First-principles data

perovskite YGaO$_{3}$, carbon-for-oxygen substitution (4-fold site), 1 of 24 replaced / r2SCAN+D3(BJ) / substitution energy: 8.7 eV
Ge3Si (Pmma), As substituting for Ge (site 1 of 3), 1 in 24 / optPBE-vdW (remark: doubtful: it includes the strain energy of another functional's geometry) / substitution energy: 0.6 eV
As5 Nb4 Rh5 (I$\bar{4}$, #82), selenium-for-arsenic substitution (8-fold site), 1 of 15 replaced / r2SCAN meta-GGA / substitution energy: 0.5 eV
Al1 Cr8 Hf1 Ta2 (P3m1, #156), zirconium-for-tantalum substitution (next to 12 Cr, 3 Hf and 1 Ta), 1 of 6 replaced / DFT (PBEsol) / substitution energy: 0.4 eV
Ga1 Pt2 Ti1 (Pmmn, #59), aluminum-for-gallium substitution, 1 of 8 replaced / r2SCAN meta-GGA / substitution energy: -0.7 eV
Ir2 Pd1 Y3 (C2/m, #12), cadmium-for-palladium substitution, 1 of 4 replaced / DFT (PBEsol) / substitution energy: 1.2 eV
K1 Sb5 V3 (P6/mmm, #191), arsenic-for-antimony substitution (3-fold site), 1 of 15 replaced / r2SCAN+SOC / substitution energy: -0.4 eV
B2 Rh5 Sc2 V1 (P4/mbm, #127), zirconium-for-vanadium substitution, 1 of 4 replaced / r2SCAN+rVV10 (remark: doubtful: it includes the strain energy of another functional's geometry) / substitution energy: -0.8 eV
W2Si (Fddd), Ga substituting for Si, 1 in 12 / r2SCAN meta-GGA / substitution energy: 1.2 eV
Ta5CN4 (P-6m2), B substituting for N (site 2 of 2), 1 in 16 / r2SCAN meta-GGA / substitution energy: 3.4 eV
Cu1 In4 Ir1 (Fmmm, #69), silver-for-copper substitution, 1 of 4 replaced / DFT-LDA (remark: doubtful: it includes the strain energy of another functional's geometry) / substitution energy: -0.1 eV
Ca4 In3 Mg1 (R$\bar{3}$m, #166), tin-for-magnesium substitution, 1 of 4 replaced / SevenNet-l3i5 (machine-learned potential) / substitution energy: -1.0 eV
ilmenite-type ZnSiO3 (R-3), Cd substituting for Zn, 1 in 8 / HSE06 hybrid DFT (remark: doubtful: it includes the strain energy of another functional's geometry) / substitution energy: 1.3 eV
Au1 In3 Sb1 Sn1 (Pmm2, #25), gallium-for-tin substitution, 1 of 4 replaced / PET-MAD-S 1.6 (machine-learned potential) / substitution energy: -0.1 eV
O2 S2 Sn1 Sr2 (C2/m, #12), selenium-for-sulfur substitution, 1 of 8 replaced / DFT-LDA (remark: doubtful: it includes the strain energy of another functional's geometry) / substitution energy: 0.4 eV
Ge7Si3 (I-4m2), Ga substituting for Ge (site 3 of 4), 1 in 21 / optB88-vdW (remark: doubtful: it includes the strain energy of another functional's geometry) / substitution energy: 0.2 eV
La2Ni4AlP3 (P-4m2), Ga substituting for Al, 1 in 4 / PET-MAD-S 1.6 (machine-learned potential) / substitution energy: 0.1 eV
GaPO2S2 (P1), Sb substituting for S (site 1 of 2), 1 in 12 / r2SCAN+rVV10 / substitution energy: 2.4 eV
Al8 La1 Sc3 (Cm, #8), hafnium-for-scandium substitution (next to 12 Al, 3 La and 1 Sc), 1 of 9 replaced / HSE06 hybrid DFT / substitution energy: 0.4 eV
Ge4 Se1 Te3 (Pm, #6), antimony-for-selenium substitution, 1 of 4 replaced / SevenNet-l3i5 (machine-learned potential) / substitution energy: 0.9 eV
TaSi2 (P3212), Sn substituting for Ta, 1 in 9 / HSE06 hybrid DFT / substitution energy: 5.8 eV
Al3 Pt1 Ta1 Ti1 (Amm2, #38), gold-for-platinum substitution, 1 of 6 replaced / BEEF-vdW (remark: doubtful: it includes the strain energy of another functional's geometry) / substitution energy: 1.0 eV
C4 Hf1 Si2 W1 (P3m1, #156), germanium-for-carbon substitution (next to 4 Si), 1 of 16 replaced / HSE06 hybrid DFT (remark: doubtful: it includes the strain energy of another functional's geometry) / substitution energy: 2.5 eV
monoclinic CoGeO$_{3}$, aluminum-for-germanium substitution, 1 of 8 replaced / r2SCAN+rVV10 / substitution energy: -3.4 eV
Al3 V2 (P4/m, #83), cadmium-for-aluminum substitution (next to 6 Al and 6 V), 1 of 18 replaced / mBEEF (remark: doubtful: it includes the strain energy of another functional's geometry) / substitution energy: 1.0 eV
Cu1 Mg5 O6 (C2/m, #12), gold-for-copper substitution, 1 of 4 replaced / r2SCAN meta-GGA / substitution energy: 3.0 eV
rock-salt NbC (Fm$\bar{3}$m, #225), nitrogen-for-carbon substitution, 1 of 27 replaced / PET-OMAD-S (machine-learned potential) / substitution energy: -1.4 eV
A15 Mo3Si (Pm-3n), Na substituting for Mo, 1 in 24 / DFT-LDA (remark: doubtful: it includes the strain energy of another functional's geometry) / substitution energy: 3.3 eV
Pt1 Se2, aluminum-for-platinum substitution in a sheet, 1 of 12 replaced / HSE06 hybrid DFT (remark: doubtful: it includes the strain energy of another functional's geometry) / substitution energy: -0.2 eV
Pd1 Si1 Ti1 (Pnma, #62), niobium-for-titanium substitution, 1 of 8 replaced / DFT (PBEsol) / substitution energy: 0.5 eV
C5 Mo1 Si2 Ta2 (P3m1, #156), gallium-for-silicon substitution (site 1 of 2), 1 of 8 replaced / r2SCAN+SOC (remark: doubtful: it includes the strain energy of another functional's geometry) / substitution energy: 0.5 eV
Ge1 Ni2 (P6$_{3}$/mmc, #194), palladium-for-nickel substitution (11-fold site), 1 of 24 replaced / DFT (PBEsol) / substitution energy: 0.3 eV